DFT results

ωB97X-D3(BJ) gives gaseous PdF2 (name: palladium difluoride) (remark: a ground state's spin is unsure) a Pd-F distance (center to ligand) of 1.872 Å and a F-Pd-F angle of 180 degrees.